DFT results

- Ga3Al2P3Se3 (Pm): optB88-vdW (remark: doubtful: it includes the strain energy of another functional's geometry) mixing energy relative to Ga5P3Se3 and Al5P3Se3 in the Pmm2 structure -3.882 meV atom⁻¹